First-principles data

Pnma YScO3(001) on Im-3m Fe(110) by r²SCAN+rVV10 (remark: this method missed its lab check) → cross-plane DC dielectric constant of the film 23.9
LaOF (101) (P4/nmm)/ML InSe interface by r²SCAN+rVV10 (remark: this method missed its lab check) → cross-plane DC dielectric constant of the film 13.6
Zr3GeO8 (001) (I-42m)/Ni (100) (Fm-3m) interface by r²SCAN+rVV10 (remark: this method missed its lab check) → cross-plane DC dielectric constant of the film 15.7
SrHfO3 (010) (Pnma)/WC (10-10) (P-6m2) interface by r²SCAN+rVV10 (remark: this method missed its lab check) → cross-plane DC dielectric constant of the film 28.5
MgAl2O4 (100) (Fd-3m)/SrRuO3 (010) (Pnma) interface by r²SCAN+rVV10 (remark: this method missed its lab check) → cross-plane DC dielectric constant of the film 7.97
BaZrO3 (100) (Pm-3m)/Ag (100) (Fm-3m) interface by r²SCAN+rVV10 (remark: it rests on a soft mode; this method missed its lab check) → cross-plane DC dielectric constant of the film 49.5
SrZrO3 (001) (Pnma)/Ta (110) (Im-3m) interface by r²SCAN+rVV10 (remark: it rests on a soft mode; this method missed its lab check) → cross-plane DC dielectric constant of the film 31.1
Ca(OH)2 (0001) (P-3m1)/Al (111) (Fm-3m) interface by r²SCAN+rVV10 (remark: this method missed its lab check) → cross-plane DC dielectric constant of the film 4.30